Relaxed structures from a DFT study of W substituting for Si at the coincidence interface of tetragonal MoSi2(110) with Ti-terminated TiN(111)

They can include metastable forms and reference structures, such as a clean host or a free molecule. Learned potentials proposed many of the starting structures, and made any amorphous part.

A periodic cell (Mo24N27Si47Ti36W), relaxed in r2SCAN with the first 30 atoms held:
135
Lattice="9.0347 0 0 4.4959 7.8367 0 1.122 0.6498 23.1592" pbc="T T T"
N 4.575 0.824 18.735
N 7.619 0.826 18.731
N 10.599 6.022 18.735
N 1.582 0.815 18.808
N 3.077 3.427 18.798
N 6.093 3.426 18.796
N 9.101 3.43 18.808
N 4.576 6.045 18.796
N 7.597 6.046 18.795
Ti 10.593 7.781 19.708
Ti 4.598 2.538 19.904
Ti 7.581 2.529 19.942
Ti 9.111 5.201 19.949
Ti 12.098 5.189 19.904
Ti 7.618 7.779 19.949
Ti 13.574 7.781 19.942
Ti 10.602 2.553 20.034
Ti 6.102 5.18 20.008
Si 3.794 1.314 22.154
Si 8.425 1.292 22.162
Si 6.063 2.586 22.18
Si 10.635 5.101 22.154
Si 12.868 6.437 22.18
Si 8.304 6.455 22.191
Mo 10.596 7.782 22.228
Mo 3.839 3.869 22.322
Mo 8.341 3.868 22.303
Mo 6.079 7.775 22.303
Si 10.629 2.568 22.502
Si 6.068 5.16 22.481
Mo 3.854 1.247 1.334
Si 6.11 2.559 1.342
Si 8.357 3.865 1.34
Mo 10.613 5.176 1.334
Si 3.839 6.48 1.342
Si 8.366 6.483 1.294
Si 6.091 7.779 1.339
Si 10.599 7.777 1.286
Mo 8.352 1.243 1.378
Si 1.615 2.573 1.41
Si 3.823 3.852 1.403
Mo 6.115 5.18 1.374
Si 2.75 0.599 3.604
Si 7.249 0.597 3.613
Si 4.977 1.889 3.604
Si 9.488 1.893 3.618
Mo 2.726 3.211 3.62
Mo 7.241 3.208 3.615
Si 5 4.527 3.627
Si 9.507 4.529 3.606
Si 7.228 5.817 3.62
Si 11.735 5.819 3.601
Mo 4.972 7.128 3.612
Mo 9.489 7.125 3.599
Mo 3.871 1.248 5.862
Mo 8.38 1.248 5.858
Si 6.131 2.567 5.883
Si 10.659 2.561 5.866
Si 3.86 3.859 5.869
Si 8.356 3.855 5.875
Mo 6.118 5.165 5.878
Mo 10.633 5.165 5.868
Si 8.379 6.477 5.855
Si 12.904 6.474 5.878
Si 6.1 7.765 5.87
Si 10.605 7.767 5.854
Si 2.753 0.586 8.138
Si 7.281 0.598 8.086
Si 4.996 1.9 8.149
Si 9.492 1.886 8.067
Mo 2.751 3.2 8.101
Si 9.511 4.51 8.129
Si 11.765 5.816 8.148
Mo 5.002 7.129 8.114
Mo 9.485 7.119 8.107
Mo 7.254 3.204 8.155
Si 4.99 4.53 8.206
Si 7.256 5.806 8.164
Si 10.629 2.516 10.138
Si 10.687 7.75 10.168
Mo 8.384 1.221 10.327
Mo 10.636 5.159 10.328
Mo 3.876 1.234 10.354
Mo 6.212 5.143 10.396
Si 6.157 2.5 10.489
Si 8.453 3.757 10.521
Si 8.431 6.503 10.465
Si 6.093 7.85 10.541
Si 3.751 3.776 10.568
W 12.97 6.37 10.594
Ti 10.605 2.562 12.627
Ti 9.036 5.171 12.722
Ti 10.591 7.763 12.672
Ti 4.604 2.559 12.761
Ti 7.577 2.593 12.764
Ti 12.104 5.172 12.84
Ti 7.586 7.756 12.752
Ti 13.609 7.773 12.814
Ti 6.023 5.199 12.91
N 3.075 1.686 13.878
N 6.092 1.683 13.884
N 9.096 1.711 13.895
N 4.553 4.283 13.948
N 7.581 4.301 13.928
N 10.567 4.288 13.89
N 6.075 6.936 13.94
N 9.083 6.905 13.884
N 12.094 6.918 13.94
Ti 1.572 0.822 15.105
Ti 4.594 0.812 15.056
Ti 7.575 0.827 15.08
Ti 3.065 3.422 15.105
Ti 6.073 3.421 15.125
Ti 9.095 3.436 15.097
Ti 7.588 6.048 15.119
Ti 10.569 6.051 15.073
Ti 4.561 6.046 15.152
N 4.566 2.558 16.34
N 7.606 2.564 16.345
N 10.599 2.559 16.345
N 9.092 5.158 16.345
N 12.092 5.153 16.349
N 7.569 7.795 16.34
N 10.585 7.784 16.31
N 13.613 7.801 16.349
N 6.084 5.173 16.381
Ti 6.094 1.706 17.546
Ti 9.071 6.903 17.545
Ti 12.12 6.908 17.545
Ti 3.083 1.69 17.581
Ti 9.103 1.688 17.593
Ti 4.59 4.305 17.624
Ti 7.584 4.301 17.628
Ti 10.605 4.299 17.588
Ti 6.079 6.907 17.638

A periodic cell (Mo24N27Si47Ti36W), relaxed in r2SCAN with the first 30 atoms held:
135
Lattice="9.0347 0 0 4.4959 7.8367 0 1.122 0.6498 23.1592" pbc="T T T"
N 4.575 0.824 18.735
N 7.619 0.826 18.731
N 10.599 6.022 18.735
N 1.582 0.815 18.808
N 3.077 3.427 18.798
N 6.093 3.426 18.796
N 9.101 3.43 18.808
N 4.576 6.045 18.796
N 7.597 6.046 18.795
Ti 10.593 7.781 19.708
Ti 4.598 2.538 19.904
Ti 7.581 2.529 19.942
Ti 9.111 5.201 19.949
Ti 12.098 5.189 19.904
Ti 7.618 7.779 19.949
Ti 13.574 7.781 19.942
Ti 10.602 2.553 20.034
Ti 6.102 5.18 20.008
Si 3.794 1.314 22.154
Si 8.425 1.292 22.162
Si 6.063 2.586 22.18
Si 10.635 5.101 22.154
Si 12.868 6.437 22.18
Si 8.304 6.455 22.191
Mo 10.596 7.782 22.228
Mo 3.839 3.869 22.322
Mo 8.341 3.868 22.303
Mo 6.079 7.775 22.303
Si 10.629 2.568 22.502
Si 6.068 5.16 22.481
Mo 3.83 1.255 1.334
Si 6.086 2.568 1.341
Si 8.334 3.875 1.341
Mo 10.59 5.185 1.334
Si 3.816 6.489 1.341
Si 8.343 6.493 1.293
Si 6.068 7.788 1.342
Si 10.576 7.787 1.287
Mo 8.329 1.253 1.376
Si 1.591 2.583 1.411
Si 3.8 3.863 1.403
Mo 6.092 5.19 1.375
Si 2.703 0.618 3.606
Si 7.204 0.616 3.612
Si 4.929 1.908 3.602
Si 9.442 1.913 3.619
Mo 2.68 3.23 3.619
Mo 7.196 3.228 3.611
Si 4.954 4.547 3.627
Si 9.461 4.548 3.603
Si 7.183 5.837 3.62
Si 11.689 5.838 3.604
Mo 4.926 7.147 3.615
Mo 9.443 7.145 3.6
Mo 3.795 1.277 5.862
Mo 8.316 1.274 5.857
Si 6.063 2.594 5.871
Si 10.588 2.591 5.865
Si 3.788 3.887 5.867
Si 8.293 3.887 5.876
Mo 6.047 5.197 5.877
Mo 10.566 5.193 5.868
Si 8.309 6.505 5.859
Si 12.84 6.506 5.878
Si 6.031 7.793 5.881
Si 10.534 7.796 5.857
Si 7.197 0.638 8.076
Si 4.909 1.939 8.136
Si 9.408 1.928 8.08
Mo 2.671 3.244 8.109
Mo 7.155 3.236 8.111
Si 11.676 5.854 8.13
Mo 9.405 7.162 8.103
Si 2.665 0.628 8.151
Si 9.421 4.547 8.15
Si 4.899 4.557 8.169
Si 7.161 5.839 8.195
Mo 4.899 7.165 8.152
Si 10.492 2.622 10.153
Si 10.55 7.85 10.164
Mo 8.291 1.302 10.331
Mo 10.542 5.213 10.334
Mo 3.803 1.28 10.356
Mo 5.94 5.239 10.386
Si 6.053 2.577 10.507
Si 3.695 3.835 10.504
Si 8.339 6.559 10.516
Si 12.759 6.594 10.484
Si 6.002 7.909 10.514
W 8.227 3.982 10.616
Ti 10.637 2.559 12.643
Ti 12.185 5.181 12.719
Ti 10.608 7.767 12.656
Ti 7.625 2.546 12.827
Ti 4.596 2.582 12.767
Ti 9.128 5.174 12.845
Ti 13.642 7.74 12.755
Ti 7.573 7.784 12.76
Ti 6.185 5.122 12.899
N 3.099 1.687 13.881
N 6.096 1.675 13.897
N 9.141 1.677 13.891
N 4.61 4.297 13.928
N 10.647 4.286 13.884
N 6.106 6.902 13.926
N 9.105 6.931 13.904
N 12.132 6.902 13.884
N 7.657 4.274 13.997
Ti 1.593 0.816 15.1
Ti 4.613 0.81 15.054
Ti 7.609 0.8 15.063
Ti 3.094 3.431 15.089
Ti 6.106 3.414 15.14
Ti 9.131 3.416 15.127
Ti 4.592 6.034 15.111
Ti 7.613 6.048 15.146
Ti 10.63 6.053 15.06
N 4.583 2.56 16.345
N 10.628 2.551 16.349
N 12.118 5.156 16.338
N 7.584 7.792 16.347
N 10.607 7.78 16.309
N 13.628 7.788 16.339
N 7.627 2.551 16.35
N 6.1 5.17 16.377
N 9.12 5.156 16.352
Ti 6.106 1.702 17.547
Ti 9.082 6.9 17.549
Ti 12.129 6.906 17.542
Ti 3.091 1.688 17.582
Ti 9.11 1.683 17.595
Ti 4.597 4.306 17.617
Ti 7.595 4.298 17.637
Ti 10.616 4.299 17.587
Ti 6.083 6.906 17.634

A periodic cell (Mo24N27Si47Ti36W), relaxed in r2SCAN with the first 30 atoms held:
135
Lattice="9.0347 0 0 4.4959 7.8367 0 1.122 0.6498 23.1592" pbc="T T T"
N 4.575 0.824 18.735
N 7.619 0.826 18.731
N 10.599 6.022 18.735
N 1.582 0.815 18.808
N 3.077 3.427 18.798
N 6.093 3.426 18.796
N 9.101 3.43 18.808
N 4.576 6.045 18.796
N 7.597 6.046 18.795
Ti 10.593 7.781 19.708
Ti 4.598 2.538 19.904
Ti 7.581 2.529 19.942
Ti 9.111 5.201 19.949
Ti 12.098 5.189 19.904
Ti 7.618 7.779 19.949
Ti 13.574 7.781 19.942
Ti 10.602 2.553 20.034
Ti 6.102 5.18 20.008
Si 3.794 1.314 22.154
Si 8.425 1.292 22.162
Si 6.063 2.586 22.18
Si 10.635 5.101 22.154
Si 12.868 6.437 22.18
Si 8.304 6.455 22.191
Mo 10.596 7.782 22.228
Mo 3.839 3.869 22.322
Mo 8.341 3.868 22.303
Mo 6.079 7.775 22.303
Si 10.629 2.568 22.502
Si 6.068 5.16 22.481
Mo 3.837 1.244 1.33
Si 6.093 2.556 1.341
Si 8.341 3.863 1.341
Mo 10.596 5.173 1.33
Si 3.822 6.477 1.341
Si 8.35 6.481 1.292
Si 6.074 7.776 1.341
Si 10.583 7.775 1.286
Mo 8.336 1.241 1.373
Si 1.598 2.571 1.411
Si 3.806 3.85 1.402
Mo 6.099 5.178 1.373
Si 2.716 0.594 3.602
Si 7.217 0.592 3.608
Si 4.943 1.884 3.602
Si 9.455 1.889 3.619
Mo 2.693 3.205 3.614
Mo 7.208 3.205 3.611
Si 4.967 4.522 3.626
Si 9.474 4.524 3.602
Si 7.196 5.813 3.617
Si 11.702 5.814 3.602
Mo 4.94 7.121 3.61
Mo 9.456 7.122 3.594
Mo 3.816 1.246 5.857
Mo 8.337 1.241 5.851
Si 6.086 2.557 5.877
Si 10.607 2.556 5.862
Si 8.313 3.849 5.877
Si 3.808 3.851 5.864
Mo 6.068 5.16 5.877
Mo 10.587 5.153 5.857
Si 8.329 6.468 5.851
Si 12.854 6.471 5.877
Si 6.049 7.759 5.877
Si 10.56 7.761 5.851
Si 2.693 0.563 8.142
Si 7.213 0.59 8.079
Si 4.933 1.891 8.137
Si 9.432 1.875 8.07
Mo 2.693 3.204 8.109
Mo 7.186 3.183 8.141
Si 9.437 4.519 8.143
Si 11.703 5.801 8.137
Mo 4.91 7.112 8.14
Mo 9.441 7.113 8.056
Si 4.932 4.502 8.152
Si 7.185 5.806 8.186
Si 10.549 2.522 10.143
Si 10.53 7.744 10.158
Mo 3.812 1.219 10.342
Mo 8.322 1.232 10.336
Mo 10.562 5.163 10.342
Mo 6.02 5.131 10.369
Si 6.096 2.494 10.473
Si 3.67 3.771 10.525
Si 8.37 3.786 10.539
Si 12.805 6.51 10.473
Si 6.022 7.838 10.539
W 8.24 6.417 10.626
Ti 10.646 2.579 12.627
Ti 4.616 2.6 12.727
Ti 12.16 5.174 12.727
Ti 10.58 7.773 12.679
Ti 7.594 2.561 12.788
Ti 9.104 5.176 12.831
Ti 7.592 7.787 12.83
Ti 13.608 7.779 12.789
Ti 6.149 5.208 12.912
N 3.103 1.724 13.897
N 6.099 1.692 13.884
N 9.124 1.698 13.887
N 4.6 4.31 13.922
N 7.623 4.29 13.944
N 10.647 4.298 13.897
N 6.087 6.943 13.945
N 9.106 6.92 13.941
N 12.11 6.913 13.885
Ti 1.585 0.831 15.11
Ti 4.624 0.837 15.078
Ti 7.601 0.816 15.066
Ti 3.095 3.438 15.086
Ti 6.103 3.427 15.122
Ti 9.117 3.426 15.11
Ti 7.604 6.05 15.15
Ti 4.582 6.053 15.123
Ti 10.634 6.058 15.078
N 4.582 2.568 16.344
N 7.623 2.563 16.343
N 10.621 2.565 16.347
N 9.114 5.158 16.35
N 12.115 5.161 16.344
N 7.581 7.803 16.35
N 10.605 7.788 16.314
N 13.624 7.801 16.343
N 6.095 5.176 16.382
Ti 6.106 1.708 17.546
Ti 9.078 6.903 17.55
Ti 12.127 6.912 17.545
Ti 3.089 1.692 17.587
Ti 9.107 1.687 17.593
Ti 4.596 4.308 17.613
Ti 7.592 4.301 17.638
Ti 10.613 4.301 17.587
Ti 6.082 6.909 17.638

A periodic cell (Mo24N27Si47Ti36W), relaxed in r2SCAN with the first 30 atoms held:
135
Lattice="9.0347 0 0 4.4959 7.8367 0 1.122 0.6498 23.1592" pbc="T T T"
N 4.575 0.824 18.735
N 7.619 0.826 18.731
N 10.599 6.022 18.735
N 1.582 0.815 18.808
N 3.077 3.427 18.798
N 6.093 3.426 18.796
N 9.101 3.43 18.808
N 4.576 6.045 18.796
N 7.597 6.046 18.795
Ti 10.593 7.781 19.708
Ti 4.598 2.538 19.904
Ti 7.581 2.529 19.942
Ti 9.111 5.201 19.949
Ti 12.098 5.189 19.904
Ti 7.618 7.779 19.949
Ti 13.574 7.781 19.942
Ti 10.602 2.553 20.034
Ti 6.102 5.18 20.008
Si 3.794 1.314 22.154
Si 8.425 1.292 22.162
Si 6.063 2.586 22.18
Si 10.635 5.101 22.154
Si 12.868 6.437 22.18
Si 8.304 6.455 22.191
Mo 10.596 7.782 22.228
Mo 3.839 3.869 22.322
Mo 8.341 3.868 22.303
Mo 6.079 7.775 22.303
Si 10.629 2.568 22.502
Si 6.068 5.16 22.481
Mo 3.859 1.257 1.331
Si 6.115 2.569 1.343
Si 8.363 3.876 1.339
Mo 10.619 5.186 1.331
Si 3.844 6.49 1.343
Si 8.371 6.494 1.294
Si 6.097 7.789 1.339
Si 10.604 7.787 1.286
Mo 8.357 1.253 1.376
Si 1.619 2.584 1.409
Si 3.828 3.863 1.403
Mo 6.121 5.191 1.37
Si 2.76 0.619 3.605
Si 7.26 0.618 3.615
Si 4.986 1.909 3.6
Si 9.498 1.914 3.615
Mo 2.736 3.23 3.614
Mo 7.252 3.231 3.61
Si 5.01 4.547 3.624
Si 9.518 4.55 3.605
Si 7.239 5.838 3.618
Si 11.745 5.839 3.6
Mo 4.984 7.147 3.61
Mo 9.499 7.147 3.594
Mo 3.885 1.274 5.857
Mo 8.395 1.275 5.851
Si 6.15 2.595 5.879
Si 10.667 2.591 5.862
Si 3.876 3.89 5.86
Si 8.378 3.885 5.874
Mo 6.133 5.198 5.876
Mo 10.646 5.199 5.857
Si 8.395 6.507 5.854
Si 12.919 6.507 5.879
Si 6.112 7.798 5.874
Si 10.621 7.797 5.851
Si 2.773 0.63 8.138
Si 7.302 0.641 8.076
Si 9.522 1.927 8.079
Si 5.015 1.954 8.141
Mo 2.764 3.245 8.058
Mo 7.295 3.243 8.138
Si 9.535 4.555 8.139
Si 11.799 5.841 8.141
Si 7.273 5.857 8.145
Mo 5.017 7.177 8.138
Mo 9.511 7.153 8.109
Si 5.018 4.551 8.193
Si 10.714 2.617 10.144
Si 10.684 7.833 10.168
Mo 3.906 1.302 10.346
Mo 8.393 1.273 10.339
Mo 10.681 5.203 10.347
Mo 6.2 5.236 10.359
Si 6.177 2.577 10.495
Si 8.463 3.818 10.5
Si 12.918 6.539 10.497
Si 8.498 6.567 10.481
Si 6.096 7.904 10.501
W 3.954 3.935 10.651
Ti 10.591 2.547 12.647
Ti 10.535 7.747 12.65
Ti 9.023 5.172 12.714
Ti 7.548 7.719 12.714
Ti 4.555 2.53 12.848
Ti 7.598 2.564 12.791
Ti 12.068 5.157 12.849
Ti 13.612 7.78 12.791
Ti 5.993 5.118 12.905
N 3.041 1.658 13.891
N 6.098 1.662 13.895
N 9.094 1.68 13.889
N 7.566 4.287 13.927
N 10.559 4.278 13.89
N 6.056 6.894 13.927
N 9.056 6.891 13.887
N 12.084 6.927 13.896
N 4.524 4.266 13.998
Ti 1.565 0.809 15.102
Ti 4.585 0.793 15.06
Ti 7.577 0.801 15.064
Ti 3.048 3.411 15.122
Ti 6.069 3.409 15.149
Ti 9.088 3.42 15.101
Ti 4.55 6.033 15.149
Ti 7.576 6.034 15.106
Ti 10.576 6.047 15.061
N 7.604 2.556 16.348
N 9.085 5.153 16.339
N 7.563 7.781 16.339
N 10.579 7.773 16.312
N 13.608 7.789 16.348
N 4.559 2.546 16.351
N 10.59 2.547 16.351
N 6.08 5.167 16.379
N 12.084 5.152 16.351
Ti 6.095 1.7 17.547
Ti 9.067 6.897 17.544
Ti 12.114 6.906 17.547
Ti 3.08 1.683 17.588
Ti 9.098 1.682 17.592
Ti 4.585 4.301 17.625
Ti 7.583 4.299 17.633
Ti 10.601 4.298 17.588
Ti 6.075 6.903 17.633

A periodic cell (Mo24N27Si47Ti36W), relaxed in r2SCAN with the first 30 atoms held:
135
Lattice="9.0347 0 0 4.4959 7.8367 0 1.122 0.6498 23.1592" pbc="T T T"
N 4.575 0.824 18.735
N 7.619 0.826 18.731
N 10.599 6.022 18.735
N 1.582 0.815 18.808
N 3.077 3.427 18.798
N 6.093 3.426 18.796
N 9.101 3.43 18.808
N 4.576 6.045 18.796
N 7.597 6.046 18.795
Ti 10.593 7.781 19.708
Ti 4.598 2.538 19.904
Ti 7.581 2.529 19.942
Ti 9.111 5.201 19.949
Ti 12.098 5.189 19.904
Ti 7.618 7.779 19.949
Ti 13.574 7.781 19.942
Ti 10.602 2.553 20.034
Ti 6.102 5.18 20.008
Si 3.794 1.314 22.154
Si 8.425 1.292 22.162
Si 6.063 2.586 22.18
Si 10.635 5.101 22.154
Si 12.868 6.437 22.18
Si 8.304 6.455 22.191
Mo 10.596 7.782 22.228
Mo 3.839 3.869 22.322
Mo 8.341 3.868 22.303
Mo 6.079 7.775 22.303
Si 10.629 2.568 22.502
Si 6.068 5.16 22.481
Mo 3.849 1.251 1.334
Si 6.106 2.563 1.34
Si 8.352 3.87 1.339
Mo 10.608 5.18 1.334
Si 3.835 6.484 1.34
Si 8.362 6.488 1.293
Si 6.086 7.783 1.34
Si 10.594 7.781 1.287
Mo 8.348 1.248 1.377
Si 1.611 2.578 1.409
Si 3.818 3.857 1.402
Mo 6.111 5.184 1.374
Si 2.742 0.607 3.602
Si 7.241 0.606 3.612
Si 4.968 1.897 3.602
Si 9.478 1.902 3.619
Mo 2.718 3.219 3.62
Mo 7.235 3.216 3.614
Si 4.992 4.536 3.624
Si 9.5 4.539 3.602
Si 7.221 5.827 3.619
Si 11.726 5.829 3.602
Mo 4.963 7.139 3.614
Mo 9.48 7.135 3.601
Mo 3.854 1.263 5.866
Mo 8.369 1.258 5.869
Si 6.121 2.578 5.878
Si 10.646 2.577 5.862
Si 3.846 3.872 5.863
Si 8.347 3.872 5.862
Mo 6.1 5.177 5.87
Mo 10.622 5.177 5.866
Si 8.365 6.489 5.873
Si 12.891 6.489 5.879
Si 6.086 7.776 5.862
Si 10.593 7.78 5.856
Si 2.731 0.612 8.13
Si 7.244 0.607 8.114
Si 4.993 1.901 8.138
Si 9.481 1.903 8.056
Mo 2.741 3.231 8.107
Mo 7.24 3.238 8.144
Si 9.499 4.526 8.13
Si 11.742 5.848 8.139
Mo 4.985 7.131 8.144
Mo 9.464 7.125 8.095
Si 4.987 4.532 8.178
Si 7.229 5.831 8.16
Si 10.621 2.562 10.137
Mo 3.857 1.269 10.342
Mo 8.39 1.27 10.29
Mo 10.629 5.174 10.341
Si 6.135 2.612 10.415
Mo 6.12 5.187 10.413
Si 8.368 6.491 10.401
Si 12.93 6.482 10.416
Si 3.779 3.833 10.51
Si 8.421 3.812 10.511
W 10.652 7.81 10.521
Si 6.071 7.868 10.51
Ti 10.612 2.561 12.611
Ti 4.598 2.58 12.729
Ti 9.053 5.169 12.721
Ti 12.131 5.171 12.729
Ti 7.561 7.746 12.721
Ti 7.586 2.568 12.751
Ti 13.608 7.77 12.75
Ti 6.078 5.169 12.945
Ti 10.567 7.768 12.987
N 3.079 1.686 13.864
N 6.086 1.72 13.922
N 9.103 1.686 13.868
N 4.561 4.288 13.931
N 7.601 4.287 13.924
N 10.601 4.298 13.864
N 6.073 6.927 13.924
N 9.042 6.883 13.923
N 12.127 6.89 13.923
Ti 1.573 0.816 15.08
Ti 4.562 0.828 15.098
Ti 7.613 0.823 15.107
Ti 3.075 3.427 15.078
Ti 6.085 3.4 15.135
Ti 9.098 3.424 15.08
Ti 7.602 6.05 15.142
Ti 10.595 6.01 15.098
Ti 4.549 6.052 15.135
N 4.563 2.567 16.343
N 7.617 2.568 16.345
N 10.606 2.556 16.335
N 9.095 5.144 16.345
N 12.103 5.146 16.343
N 7.559 7.793 16.345
N 10.589 7.779 16.324
N 13.625 7.794 16.345
N 6.083 5.17 16.383
Ti 6.097 1.704 17.55
Ti 9.073 6.9 17.548
Ti 12.119 6.906 17.549
Ti 3.083 1.687 17.578
Ti 9.102 1.684 17.586
Ti 4.59 4.304 17.619
Ti 7.588 4.299 17.633
Ti 10.605 4.299 17.579
Ti 6.077 6.908 17.633

A periodic cell (Mo24N27Si47Ti36W), relaxed in r2SCAN with the first 30 atoms held:
135
Lattice="9.0347 0 0 4.4959 7.8367 0 1.122 0.6498 23.1592" pbc="T T T"
N 4.575 0.824 18.735
N 7.619 0.826 18.731
N 10.599 6.022 18.735
N 1.582 0.815 18.808
N 3.077 3.427 18.798
N 6.093 3.426 18.796
N 9.101 3.43 18.808
N 4.576 6.045 18.796
N 7.597 6.046 18.795
Ti 10.593 7.781 19.708
Ti 4.598 2.538 19.904
Ti 7.581 2.529 19.942
Ti 9.111 5.201 19.949
Ti 12.098 5.189 19.904
Ti 7.618 7.779 19.949
Ti 13.574 7.781 19.942
Ti 10.602 2.553 20.034
Ti 6.102 5.18 20.008
Si 3.794 1.314 22.154
Si 8.425 1.292 22.162
Si 6.063 2.586 22.18
Si 10.635 5.101 22.154
Si 12.868 6.437 22.18
Si 8.304 6.455 22.191
Mo 10.596 7.782 22.228
Mo 3.839 3.869 22.322
Mo 8.341 3.868 22.303
Mo 6.079 7.775 22.303
Si 10.629 2.568 22.502
Si 6.068 5.16 22.481
Mo 3.852 1.254 1.327
Si 6.108 2.565 1.341
Si 8.356 3.872 1.335
Mo 10.613 5.181 1.327
Si 3.838 6.486 1.341
Si 8.363 6.489 1.292
Si 6.09 7.785 1.335
Si 10.598 7.783 1.283
Mo 8.35 1.249 1.372
Si 1.614 2.58 1.408
Si 3.823 3.86 1.398
Mo 6.115 5.187 1.371
Si 2.746 0.607 3.59
Si 7.247 0.609 3.603
Si 4.973 1.903 3.596
Si 9.484 1.905 3.607
Mo 2.726 3.223 3.611
Mo 7.241 3.219 3.606
Si 4.998 4.539 3.625
Si 9.501 4.543 3.59
Si 7.224 5.828 3.629
Si 11.733 5.83 3.596
Mo 4.969 7.143 3.606
Mo 9.487 7.139 3.584
Mo 3.867 1.249 5.838
Si 10.646 2.578 5.814
Mo 10.617 5.196 5.838
Si 10.611 7.79 5.829
Mo 8.384 1.268 5.855
Si 6.132 2.601 5.866
Si 3.884 3.894 5.893
Si 8.354 3.884 5.878
Mo 6.115 5.186 5.871
Si 8.376 6.495 5.854
Si 12.916 6.487 5.866
Si 6.099 7.776 5.878
Si 5.001 1.912 8.045
Mo 2.701 3.209 7.996
Si 11.756 5.848 8.046
Si 2.757 0.62 8.147
Si 7.302 0.64 8.086
Si 9.491 1.909 8.066
Si 9.518 4.545 8.147
Mo 9.519 7.157 8.113
Mo 7.255 3.253 8.152
Si 7.231 5.833 8.164
Mo 5.006 7.137 8.153
W 4.85 4.451 8.734
Si 10.669 2.591 10.105
Si 10.725 7.856 10.182
Mo 8.413 1.284 10.332
Mo 3.933 1.368 10.334
Mo 10.751 5.194 10.335
Si 6.152 2.693 10.53
Si 8.538 3.835 10.546
Mo 6.438 5.372 10.533
Si 13.006 6.459 10.53
Si 8.589 6.62 10.493
Si 6.148 7.96 10.546
Si 3.761 3.824 10.885
Ti 10.613 2.56 12.617
Ti 9.055 5.187 12.733
Ti 7.578 7.738 12.732
Ti 10.554 7.759 12.665
Ti 7.604 2.596 12.769
Ti 13.643 7.77 12.769
Ti 4.587 2.539 12.861
Ti 12.092 5.18 12.861
Ti 6.015 5.13 12.951
N 3.059 1.667 13.895
N 6.113 1.672 13.892
N 9.11 1.69 13.88
N 7.584 4.297 13.943
N 10.575 4.288 13.895
N 6.073 6.906 13.943
N 9.072 6.9 13.902
N 12.099 6.935 13.892
N 4.531 4.27 14.014
Ti 1.577 0.814 15.099
Ti 4.593 0.792 15.072
Ti 7.588 0.808 15.062
Ti 3.052 3.413 15.122
Ti 9.098 3.428 15.099
Ti 7.59 6.042 15.125
Ti 10.58 6.053 15.072
Ti 6.074 3.409 15.161
Ti 4.552 6.037 15.162
N 7.613 2.559 16.345
N 9.095 5.153 16.343
N 7.568 7.789 16.344
N 10.59 7.779 16.311
N 13.615 7.795 16.345
N 4.563 2.55 16.355
N 10.595 2.549 16.352
N 6.084 5.169 16.386
N 12.089 5.153 16.355
Ti 9.072 6.9 17.546
Ti 12.117 6.909 17.55
Ti 3.082 1.686 17.59
Ti 6.1 1.7 17.55
Ti 9.101 1.684 17.588
Ti 4.588 4.303 17.627
Ti 7.586 4.3 17.635
Ti 10.604 4.298 17.59
Ti 6.077 6.905 17.634
